DFT results

r²SCAN predicts that Cu₅LaBa₂S₆ (C2/m, no. 12) has an electron mass (along b) of 0.42 m_e, an electron mass (at 3° from the normal to the bc plane) of 0.84 m_e and an electron mass (at 3° from c) of 4.6 m_e.